DFT results

Within LDA, Ge2Zn2SeTe3 (P3m1) (remark: doubtful: it includes the strain energy of another functional's geometry) is found to have a formation energy per atom of 0.03 eV/atom.
rhombohedral Ga$_7$Bi$_3$As$_2$Sb$_2$ (#160) was studied in WC (remark: doubtful: it includes the strain energy of another functional's geometry), where its formation energy per atom equals -0.06 eV/atom.
Within N12, SrCuSe2 (Cmcm) (remark: doubtful: it includes the strain energy of another functional's geometry) is found to have a formation energy per atom of -0.91 eV/atom.
Within rev-vdW-DF2, monoclinic titanium tin platinum selenide TiSn$_2$PtSe$_8$ (#8) is found to have a formation energy per atom of -0.53 eV/atom.
Sc3Ag2Si4 (C2/m) was studied in r²SCAN, where its formation energy per atom equals -0.51 eV/atom.
Within LAK, hexagonal NbMoIr$_6$ intermetallic (#187) is found to have a formation energy per atom of -0.53 eV/atom.
MnAl6Ga2 (P-62m) was studied in MACE-MPA-0 (machine-learned potential), where its formation energy per atom equals -0.09 eV/atom.
Within RPA@r2SCAN, SrSnS3 (Pm-3m) is found to have a formation energy per atom of -1.05 eV/atom.
orthorhombic Co$_2$Cu$_4$AgMg intermetallic (#25) was studied in MACE-MPA-0 (machine-learned potential), where its formation energy per atom equals 0.19 eV/atom.
Within PET-OMat-S (machine-learned potential), orthorhombic Fe$_{14}$CoCd intermetallic (#65) is found to have a formation energy per atom of 0.10 eV/atom.
Within HSE06+D3(BJ), rhombohedral TaS$_2$H (#160) is found to have a formation energy per atom of -1.10 eV/atom.
Within GGA-PBEsol, tetragonal Ti$_4$V$_5$ intermetallic (#139) is found to have a formation energy per atom of 0.08 eV/atom.
monoclinic vanadium tin platinum sulfide VSnPtS$_6$ (#8) was studied in r2SCAN+D3(BJ), where its formation energy per atom equals -0.67 eV/atom.
Within PET-OMat-S (machine-learned potential), Ba3Hf2Se7 (I4/mmm) is found to have a formation energy per atom of -1.67 eV/atom.
Within PET-OMat-S (machine-learned potential), Sr3Al2Cd4 (C2/m) is found to have a formation energy per atom of -0.29 eV/atom.
Within GGA-PBEsol, orthorhombic ordered PbGe$_{0.4}$Sn$_{0.6}$ (#44) is found to have a formation energy per atom of 0.23 eV/atom.